Computed values

| Compound | System | Method | Remark | Result |
|---|---|---|---|---|
| pyridine adsorbed on AlN(0001), with OH on three in four of the top Al atoms and H2O on the rest | molecular adsorption, coverage 1.00 nm⁻² | r2SCAN+rVV10 | the slab has an unscreened polarization field; the surface is metastable, as it has a lower form | minimum H-bond length, surface O-H···N (H···acceptor distance) 1.50 Å |
| aniline adsorbed on Si(111), with one OH on each top Si atom | molecular adsorption, coverage 0.87 nm⁻² | r2SCAN+rVV10 | an idealized termination | minimum H-bond length, surface O-H···N (H···acceptor distance) 1.78 Å; largest change in C-N bond length on adsorption 0.014 Å; largest change in N-H bond length on adsorption 0.011 Å |